{"compound": "Sc2Pt5Zn", "system": "thin (100)-oriented layer, about 8 Å thick (on the ordered crystal's own axes)", "method": "optB86b-vdW", "work function [eV]": 4.2}